DFT results

NiS2, platinum-for-nickel substitution in a sheet, 1 in 8 by LDA → electron affinity χ 4.81 eV
HfTiSnS6, neutral titanium on the hafnium site in a sheet, 36-atom cell by r2SCAN (remark: doubtful) → electron affinity χ 5.90 eV
ordered WS1.4Se0.6, antimony-for-sulfur substitution (site 3 of 7) in a sheet, 1 in 14 by LDA → electron affinity χ 5.62 eV
lisiguangite (CuPtBiS3), (001)-oriented surface, 6.2 Å film by HISS → electron affinity χ 4.11 eV
orthorhombic Sr2CeO4(010) slab (#55), 15.4 Å film by HSE06 → electron affinity χ 1.04 eV
cubic LiO2(001) slab (#205), 9.6 Å film by PBEsol → electron affinity χ 4.52 eV
ScOI, bromine-for-iodine substitution (2-fold site) in a sheet, 12.5% Br by TASK (remark: doubtful) → electron affinity χ 3.35 eV
tetragonal MgZrNi2Bi2(110) slab (#122), 4.4 Å film by PBEsol → electron affinity χ 3.73 eV
monoclinic ordered In0.5Al0.5S(100) slab (#5), 20.0 Å film by HSEsol → electron affinity χ 3.31 eV
monoclinic Al6PAs5(100) slab (#5), 17.9 Å film by LDA → electron affinity χ 4.64 eV
orthorhombic AlNbO4(010) slab (#18), 7.4 Å film by HSE06 → electron affinity χ 3.58 eV
orthorhombic Fr4RbBr5(100) slab (#71), 5.1 Å film by HSE06 → electron affinity χ 1.38 eV
SrCa2Te3 (Immm), (010) surface, 12.8 Å film by r2SCAN → electron affinity χ 2.63 eV
Na2Nb2Se3S (P3m1), (11-20) surface, 8.7 Å film by HSE06 → electron affinity χ 3.88 eV
cubic FrK2As(110) slab (#225), 11.7 Å film by r2SCAN → electron affinity χ 1.92 eV
cubic LiCaCoH6(110) slab (#216), 7.1 Å film by LDA → electron affinity χ 3.36 eV
monoclinic ordered Sr0.2Ca0.8O(010) slab (#12), 3.4 Å film by HISS → electron affinity χ 1.06 eV
monoclinic TiSnS3Se (#6), sheet, 2 layers by LDA (remark: doubtful) → electron affinity χ 5.85 eV
monoclinic ordered Ga0.4Al0.6As(010) slab (#8), 6.0 Å film by r2SCAN+D3(BJ) → electron affinity χ 4.88 eV
rhombohedral LaOH(11-20) slab (#166), 8.0 Å film by HSE06 → electron affinity χ 1.03 eV
SrSn2Te3 (C2/m), (010) surface, 20.5 Å film by r2SCAN+SOC → electron affinity χ 4.80 eV
Tl2TiCl2Br4 (C2/m), (001) surface, 11.7 Å film by r2SCAN → electron affinity χ 5.04 eV
orthorhombic CdSnHg2Se4(110) slab (#31), 11.4 Å film by r2SCAN → electron affinity χ 3.84 eV
Cs5AuBr4 (I4/mmm), (001) surface, 18.0 Å film by PBEsol → electron affinity χ 2.06 eV